First-principles data

crystal & theory & result \\
\hline
monoclinic ZrS₃(001) on top of rhombohedral GeSb₂Te₄(0001) & r2SCAN+rVV10 & work of separation W_sep 0.285 J/m²; smallest cross-interface atomic separation 3.75 Å; interface dipole (ID) 0.0514 eV \\
cubic SiC₂N₄(110)/cubic ZnSe(110) interface & r2SCAN+rVV10 with HSE06 band edges & valence band offset of SiC₂N₄ with respect to ZnSe -0.811 eV; conduction band offset of SiC₂N₄ with respect to ZnSe 2.41 eV \\